Computed values

Calculations on free-standing pristine monolayer 1H-MoTe2 (in a periodic sheet of 63 atoms) with r2SCAN+rVV10 yield a net spin moment of 0.00 μB and a radius of the widest straight channel through the sheet (to the nuclei) of 2.05 Å. With HSE06, we obtain for a vacant O site near the interface of SiO2 on the (110) surface of Si0.75Ge0.25 strained to Si (d = 2.4 Å from interface 1 into a-SiO2, local coordination 2 × Si) (remark: one site in one model) a net spin moment (charge state +2) of 0.00 μB and a shortest distance across the vacancy, Si-Si (charge state +2) of 5.04 Å. Calculations on Mo replacing Si near the interface of amorphous SiO2 on a single MoS2 layer (d = 4.2 Å from interface 2 into a-SiO2, local coordination 4 × O) with HSE06+D3(BJ) (remark: one site in one model) yield a net spin moment (charge state 0) of 2 μB, a length of the Mo atom's shortest bond, to O (charge state 0) of 1.867 Å, an intrinsic atomic orbital (IAO) charge of the Mo atom (charge state 0) of 1.68 e and a largest Hirshfeld spin of one atom, on Mo (charge state 0) of 1.57 μB. Calculations on an In vacancy close to the interface between Al2O3 and the cation-terminated (001) surface of In0.5Ga0.5As (9.3 Å into the In0.5Ga0.5As from interface 2, the lower cation-terminated (001) face of In0.5Ga0.5As against Al2O3, at a site bonded to 4 As) with HSE06 (remark: one site in one model) yield a net spin moment (charge state -1) of 2 μB, a shortest distance across the vacancy, As-As (charge state -1) of 3.53 Å and a largest Hirshfeld spin of one atom, on As (charge state -1) of 0.52 μB. Calculations on a V_O–N complex near the m-HfO2(001)/a-SiO2 interface (0.7 Å from interface 1, on the monoclinic HfO2 side) with HSE06 (remark: one site in one model) yield a net spin moment (charge state +2) of 1 μB, a length of the N atom's shortest bond, to O (charge state +2) of 1.345 Å, an intrinsic atomic orbital (IAO) charge of the N atom (charge state +2) of -0.31 e and a largest Hirshfeld spin of one atom, on N (charge state +2) of 0.61 μB. Calculations on H interstitial near the HfO2–Ge(001) interface (3.9 Å on the Ge side of interface 1, the top Ge(001) face under HfO2, coordinated by 1 Ge at charge +1 and by 1 Ge at charge -1) with HSE06 (remark: one site in one model; its depth differs with its charge) yield a net spin moment (charge state -1) of 0.00 μB, a length of the H atom's shortest bond, to Ge (charge state -1) of 1.753 Å and an intrinsic atomic orbital (IAO) charge of the H atom (charge state -1) of -0.15 e. Calculations on near-interfacial oxygen vacancy in the SiO2/Si(110) system (d = 2.4 Å from interface 1 into a-SiO2, local coordination 2 × Si) with HSE06 (remark: one site in one model) yield a net spin moment (charge state +2) of 0.00 μB and a shortest distance across the vacancy, Si-Si (charge state +2) of 5.05 Å. With HSE06, we obtain for an O vacancy with 2 N in place of 2 O beside it near the interface of amorphous La2O3 on amorphous SiO2 (1.8 Å into the amorphous La2O3 from interface 1) (remark: one site in one model; the defect moves or rebonds away from this site) a net spin moment (charge state -2) of 0.00 μB and a largest Hirshfeld spin of one atom, on La (charge state -2) of 0.11 μB. Calculations on a dangling Si bond with mixed Si2O back-bonding and added H, near the interface of Hf0.5Zr0.5O2/SiO2 on Si(001) (0.6 Å below the upper SiO2/Si(001) interface (interface 1), in the Si) with HSE06 (remark: one site in one model) yield a net spin moment (charge state 0) of 0.00 μB. With HSE06, we obtain for an In vacancy near the interface of pseudomorphic In0.5Ga0.5As on InP(001) (2.2 Å into the In0.5Ga0.5As from interface 1, at a site bonded to 4 As) (remark: one site in one model) a net spin moment (charge state -2) of 1 μB, a shortest distance across the vacancy, As-As (charge state -2) of 3.58 Å and a largest Hirshfeld spin of one atom, on As (charge state -2) of 0.23 μB. With HSE06, we obtain for a regular Zn atom (as a self-trapping site) near the interface of amorphous HfO2 on amorphous InGaZn4O7 (d = 4.4 Å from interface 2 into a-InGaZn4O7, local coordination 4 × O) (remark: one site in one model) a net spin moment (charge state 0) of 0.00 μB. With HSE06, we obtain for a V_N–2H complex near the interface of Si3N4 on the polar GaN faces (1.5 Å from the Ga-face GaN (0001) interface (interface 1) into the amorphous Si3N4) (remark: one site in one model) a net spin moment (charge state -1) of 0.00 μB.